DFT results

Pt4Au5 [No. 139], (110)-oriented surface, 6.0 Å slab by SevenNet-l3i5 (machine-learned potential) -> surface energy 1.6 J/m2
Al2MoO6 [P42/mnm], (001) surface, 4.3 Å film by HSE06 hybrid DFT -> surface energy 1.9 J/m2
Mn2B [No. 140], (101)-oriented surface, 6.3 Å slab by MACE-MPA-0 (machine-learned potential) -> surface energy 2.9 J/m2
Zr6Ti12O [No. 166], (0001)-oriented surface, 9.6 Å slab by DFT (PBEsol) -> surface energy 2.1 J/m2
InAu2Sb [No. 59], (100)-oriented surface, 8.7 Å slab by MACE-MPA-0 (machine-learned potential) -> surface energy 0.5 J/m2
chalcopyrite CuBSe2, (110)-oriented surface, 5.6 Å slab by DFT-LDA (remark: doubtful: it includes the strain energy of another functional's geometry) -> surface energy 0.5 J/m2
Co4Pt5Zn [No. 123], (110)-oriented surface, 7.6 Å slab by r2SCAN meta-GGA -> surface energy 2.0 J/m2
MoCo2Ni [No. 119], (100)-oriented surface, 7.1 Å slab by DFT (PBEsol) -> surface energy 3.1 J/m2